Simulation summary

Ga₂MoTi₃ in P4/mmm
functional: LDA
average DOS within approximately ±0.2 eV of the Fermi level: 0.578 states/eV per atom

ZrAgAl2 in P4/mmm
functional: optB88-vdW
average DOS within approximately ±0.2 eV of the Fermi level: 0.384 states/eV per atom
⟨vF⟩: 5.728 10⁵ m/s

SnPdRhHf in F4̄3m
functional: r2SCAN
average DOS within approximately ±0.2 eV of the Fermi level: 0.541 states/eV per atom
⟨vF⟩: 4.259 10⁵ m/s
polarization-averaged intraband plasma energy: 3.886 eV
ρ × λ (directional average): 14.55 10⁻¹⁶ Ω m²

Ir₂Nb₅Ta in I4/mmm
functional: LDA
average DOS within approximately ±0.2 eV of the Fermi level: 0.838 states/eV per atom

SnAlZr₄ in I422
functional: SCAN
average DOS within approximately ±0.2 eV of the Fermi level: 0.726 states/eV per atom

YScAg in I4mm
functional: LAK
average DOS within approximately ±0.2 eV of the Fermi level: 1.546 states/eV per atom
⟨vF⟩: 2.105 10⁵ m/s

delta-SnAu, biaxial ε∥ = -1.2%, (0001) plane
functional: r²SCAN+D3(BJ)
average DOS within approximately ±0.2 eV of the Fermi level: 0.316 states/eV per atom
⟨vF⟩: 11.95 10⁵ m/s
E_strained − E_unstrained: 3.636 meV/atom
average in-plane stress (tensile positive): -2.183 GPa

L12 MnNi3 in Pm-3m
functional: HSE06
average DOS within approximately ±0.2 eV of the Fermi level: 0.270 states/eV per atom
spin polarisation in the vicinity of the Fermi level: -41.36 %
maximum spin magnetic moment on a single atom: 3.949 Bohr magnetons
observed: ordered moment 3.2 μB (for Mn, ordered alloy)

VCu in Pm-3m, on the lattice of VRu
functional: WC
average DOS within approximately ±0.2 eV of the Fermi level: 1.151 states/eV per atom
⟨vF⟩: 2.018 10⁵ m/s

AlMn in Pm3̄m, +1.6% biaxial strain in (110), no Poisson relaxation
functional: rSCAN
average DOS within approximately ±0.2 eV of the Fermi level: 0.468 states/eV per atom
⟨vF⟩: 5.664 10⁵ m/s
spin polarisation in the vicinity of the Fermi level: -53.85 %
maximum spin magnetic moment on a single atom: 3.560 Bohr magnetons
observed: unstrained AlMn (τ, P4/mmm): ordered moment 1.94 μB (for Mn)

SnTi₂ in P6₃/mmc, biaxial ε∥ = +3%, (0001) plane
functional: r2SCAN
average DOS within approximately ±0.2 eV of the Fermi level: 0.546 states/eV per atom
E_strained − E_unstrained: 29.50 meV/atom
average in-plane stress (tensile positive): 8.030 GPa

BiNiBaO₆ in P312
functional: PBEsol
average DOS within approximately ±0.2 eV of the Fermi level: 0.924 states/eV per atom
spin polarisation in the vicinity of the Fermi level: -78.33 %
GH: 22.28 GPa
polycrystalline Young's modulus (Hill): 61.57 GPa
elastic constant C11: 143.7 GPa
elastic constant C12: 109.6 GPa

RuMoNbTi in F4̄3m
functional: PBEsol+SOC
average DOS within approximately ±0.2 eV of the Fermi level: 0.773 states/eV per atom

Ni₄Mo in I4/m, +3% biaxial strain in (001), no Poisson relaxation
functional: r2SCAN
average DOS within approximately ±0.2 eV of the Fermi level: 1.024 states/eV per atom
E_strained − E_unstrained: 30.91 meV/atom
average in-plane stress (tensile positive): 13.53 GPa

GaHfSc₂ in P4/mmm
functional: SG4
average DOS within approximately ±0.2 eV of the Fermi level: 0.922 states/eV per atom
⟨vF⟩: 2.802 10⁵ m/s
polarization-averaged intraband plasma energy: 3.759 eV
in-plane Drude plasma frequency: 4.121 eV
Drude ħω_p (c-axis component): 2.901 eV
ρ × λ (directional average): 12.81 10⁻¹⁶ Ω m²

tetradymite-type Hf₂PTe₂
functional: HISS+SOC
average DOS within approximately ±0.2 eV of the Fermi level: 0.258 states/eV per atom